With HSE06 on r²SCAN geometries, we obtain for an O atom (bonded to 1 In and 3 Ga; 3.68 Å from the defect) at an O vacancy holding two H (charge +2; as one H on metal and a hydroxyl; the missing O was bonded to 3 In and 1 Zn; nearest metals In at 2.1 Å, In at 2.1 Å, In at 2.6 Å, Zn at 2.7 Å and Ga at 3.2 Å) in amorphous InGaZnO4 cooled from the melt at 3 K/ps (remark: such values missed their lab check; a learned potential made the glass) a quadrupole coupling C_Q of ¹⁷O of -2.86 MHz.